With DFT (r2SCAN), we obtain for amorphous Ge14P9Te50S27 (remark: a learned potential made the glass) a static dielectric constant of 17.744.

Calculations on amorphous 45.8GeO2–20.5B2O3–33.7SiO2 (mol%) with DFT (r2SCAN) (remark: a learned potential made the glass) yield a static dielectric constant of 4.191.

With DFT (r2SCAN), we obtain for amorphous 20.4Al2O3–39.5HfO2–33.1SiO2–7Sc2O3 (mol%) (remark: a learned potential made the glass) a static dielectric constant of 10.738.

With DFT (r2SCAN), we obtain for amorphous Si0.65Ba0.26Al0.09O0.448N0.832 (remark: a learned potential made the glass) a static dielectric constant of 10.044.

With DFT (r2SCAN), we obtain for amorphous P5Se95 (remark: a learned potential made the glass) a static dielectric constant of 8.536.

Calculations on amorphous 32.8Ga2O3–19.8In2O3–27.5ZnO–19.8SnO2 (mol%) with DFT (r2SCAN) (remark: a learned potential made the glass) yield a static dielectric constant of 14.252.

With DFT (r2SCAN), we obtain for amorphous In38Zn36Ga26 oxide (remark: a learned potential made the glass) a static dielectric constant of 13.883.

Calculations on amorphous 65.5ZrO2–15.8Y2O3–13.3MgO–5.5Nb2O5 (mol%) with DFT (r2SCAN) (remark: a learned potential made the glass) yield a static dielectric constant of 24.325.

With DFT (r2SCAN), we obtain for amorphous Hf74Ti18Si8 oxide (remark: a learned potential made the glass) a static dielectric constant of 16.291.

With DFT (r2SCAN), we obtain for amorphous Ta95La5 oxide (remark: a learned potential made the glass) a static dielectric constant of 20.844.

Calculations on amorphous 69SiO2–31SrO (mol%) with DFT (r2SCAN) (remark: a learned potential made the glass) yield a static dielectric constant of 6.853.

With DFT (r2SCAN), we obtain for amorphous Hf0.79Si0.21O1.607N0.262 (remark: a learned potential made the glass) a static dielectric constant of 16.491.

Calculations on amorphous Si82B18 oxide with DFT (r2SCAN) (remark: a learned potential made the glass) yield a static dielectric constant of 3.734.

With DFT (r2SCAN), we obtain for amorphous Si76Al13B11 oxynitride with 44% N (remark: a learned potential made the glass) a static dielectric constant of 6.137.

With DFT (r2SCAN), we obtain for amorphous Si51B25Zn24 oxide (remark: a learned potential made the glass) a static dielectric constant of 5.234.

With DFT (r2SCAN), we obtain for amorphous Sb54Se46 (remark: a learned potential made the glass) a static dielectric constant of 34.759.